Q: What does r2SCAN+SOC give for a neutral Sn vacancy (site 4 of 4) in Au3Cu5Sn8 (P-3m1) (48-atom cell, from the pure elements) (remark: doubtful: it includes the strain energy of another functional's geometry)?
A: The energy of formation is 1.23 eV.

Task: estimate the PET-OMat-S+D3(BJ) (machine-learned potential) result for a neutral vacant Zn site (site 2 of 2) in monoclinic ordered Mg0.5Zn1.5SiO4 (No. 5) (28-atom cell, from the pure elements).
Answer: energy of formation 6.47 eV

Task: estimate the rVV10 result for Sr2SCl2 (C2/m).
Answer: bulk elastic modulus 24 GPa

Q: What does DFT-HSE06 give for monoclinic In3Al6BC2 (No. 12)?
A: The V/N is 16.7 Å³/atom.

Task: estimate the r2SCAN+rVV10 result for Ni-site Zn (next to 4 Co and 8 Ni) in tetragonal CoNi6Cu (No. 123) (1 in 24).
Answer: DOS within ~0.4 eV of EF 0.974 states/eV per atom, spin polarization near the Fermi level -68.83 %, net μ_spin per cell 22.36 μ_B and maximum local spin moment 2.062 μ_B

Task: estimate the DFT-r2SCAN result for In-site Si (next to 2 P and 2 Sb) in tetragonal ordered InP0.25As0.25Sb0.5 (No. 115) (1 in 16).
Answer: unit cell dimension a 4.440 Å, unit cell dimension c 12.41 Å, average of the 4 shortest interatomic distances from the doping site 2.472 Å and relative change in mean atomic volume -1.447 %

Task: estimate the DFT-HSE06 result for a tetragonal BaIr4Ge6(001) slab (No. 121) (9.0 Å film).
Answer: calculated bandgap energy 0.00 eV

Task: estimate the r2SCAN+D3(BJ) result for Si-site Ge in orthorhombic Ba2SiS4 (barium thiosilicate) (No. 40) (1 in 4).
Answer: calculated largest energy gap near the Fermi level 3.307 eV and calculated E_gap (HOMO-LUMO) 3.307 eV

Task: estimate the DFT-r2SCAN result for W2RuPt (I4/mmm).
Answer: DOS within ~0.4 eV of EF 0.458 states/eV per atom

Q: What does optB88-vdW give for Bi substituting for Se (site 1 of 3) in WMo3Se6Te2 (Cm) (1 in 12) (remark: doubtful)?
A: The net μ_spin per cell is 0.341 μ_B and the maximum local spin moment is 0.061 μ_B.

Task: estimate the DFT (LDA) result for a tetragonal Ti2Ag(100) slab (No. 139) (7.3 Å film).
Answer: calculated bandgap energy 0.00 eV

Task: estimate the DFT-PBEsol result for tetragonal NbPd3Zn2 (No. 123).
Answer: ΔHf -0.51 eV atom⁻¹

Task: estimate the r2SCAN+SOC result for an orthorhombic Hf2ZrN(110) slab (No. 52) (9.4 Å film) (remark: doubtful: it includes the strain energy of another functional's geometry).
Answer: surface energy γ 2.25 J/m²

Q: What does SevenNet-0 (machine-learned potential) give for cubic MnSb2 (manganese diantimonide) (No. 205)?
A: The Hill shear modulus is 26.33 GPa, the Young's modulus E in the Hill approximation is 68.11 GPa, the C11 is 96.48 GPa, the C12 is 34.11 GPa, the C44 is 23.51 GPa and the VRH Poisson's ratio is 0.293.

Task: estimate the DFT (LDA) result for a neutral vacant Mg site (site 3 of 3) in orthorhombic Mg5In (No. 65) (36-atom cell, In-rich) (remark: doubtful: it includes the strain energy of another functional's geometry).
Answer: energy of formation 0.77 eV

Q: What does DD-RSH-CAM give for Mg3S2Se (Cc)?
A: The calculated largest energy gap near the Fermi level is 5.009 eV and the calculated E_gap (HOMO-LUMO) is 5.009 eV.

Task: estimate the PET-OMat-S (machine-learned potential) result for rhombohedral HfTa3Sb4 (No. 146).
Answer: ΔHf -0.11 eV atom⁻¹

Task: estimate the DFT-PBEsol result for a neutral vacant Ta site in orthorhombic Hf3TaC2N2 (No. 65) (32-atom cell, from the pure elements).
Answer: energy of formation 2.91 eV

Q: What does DFT-HSE06 give for Ge-site In in trigonal TaGe2 (tantalum digermanide) (No. 153) (1 in 18)?
A: The DOS within ~0.4 eV of EF is 0.261 states/eV per atom.

Q: What does DFT-PBEsol give for a tetragonal PdAg4Zn5(101) slab (No. 123) (9.1 Å film)?
A: The surface energy γ is 1.31 J/m².

Q: What does DFT (LDA) give for a hexagonal ordered MnAs0.5Sb0.5(11-20) slab (No. 187) (7.5 Å film)?
A: The net magnetization is 1.61 μ_B/atom.

Q: What does MACE-MPA-0 (machine-learned potential) give for Au substituting for Cu in AgCuNiSn (Ama2) (1 in 8)?
A: The energy of substitution is 0.06 eV.

Q: What does DFT-PBEsol give for Fe2Pt5Ni3 (P4/mmm)?
A: The DOS within ~0.4 eV of EF is 1.252 states/eV per atom, the spin polarization near the Fermi level is -28.21 % and the maximum local spin moment is 2.910 μ_B.

Q: What does DFT-r2SCAN give for trigonal ordered Rb0.5K0.5CdAs (No. 164)?
A: The V/N is 31.0 Å³/atom.